Within r²SCAN, F4 Fr1 La1 (Pnma, no. 62) is found to have a net magnetic moment μ of 0.00 μB/atom. Within r²SCAN, Bi2 O11 Si4 (P1, no. 1) is found to have a net magnetic moment μ of 0.00 μB/atom. BaHfTe3 (Cmcm) was studied in r²SCAN, where its net magnetic moment μ equals 0.00 μB/atom. Zr2AsO2 (P-3m1) was studied in r²SCAN, where its net magnetic moment μ equals 0.00 μB/atom. Within r²SCAN, La2Hf3O9 (C2/c) is found to have a net magnetic moment μ of 0.00 μB/atom. ThPd2Ge2 (I4/mmm) was studied in r²SCAN, where its net magnetic moment μ equals 0.00 μB/atom. Mg21 O24 V2 (P2/m, no. 10) was studied in r²SCAN+U, where its net magnetic moment μ equals 0.00 μB/atom. Within r²SCAN+rVV10, Bi17 Se2 (R-3m, no. 166) is found to have a net magnetic moment μ of 0.00 μB/atom. Hg1 N3 Zr4 (R-3m, no. 166) was studied in r²SCAN, where its net magnetic moment μ equals 0.00 μB/atom. La2 Mo1 O6 (I4_1/acd, no. 142) was studied in r²SCAN+U, where its net magnetic moment μ equals 0.00 μB/atom. Ni6Ga2O9 (P-31m) was studied in r²SCAN+U, where its net magnetic moment μ equals 0.00 μB/atom. Within r²SCAN, MgTi3V2Si2O16 (P-4) is found to have a net magnetic moment μ of 0.00 μB/atom.